Computed values

Task: estimate the PET-OMat-S (machine-learned potential) result for a (0 1 0)-oriented SnGe₂Te₃ surface (Cm, No. 8) (6.5 Å slab).
Answer: surface energy 0.3 J/m²

Task: estimate the r2SCAN result for the (11-20) surface of HfWN2 (P-6m2) (7.4 Å film) (remark: doubtful: it includes the strain energy of another functional's geometry).
Answer: surface energy 2.7 J/m²